Computed values

formula  space group  theory  slope of ln(magnetic moment) vs. ln(volume)  bulk modulus [GPa]
La$_5$V$_3$O$_7$Se$_6$  Pmmn, #59  DFT (r2SCAN)  0.29  89.3
VPd$_3$Cu$_2$  P4/mmm, #123  DFT (r2SCAN)  1.74  169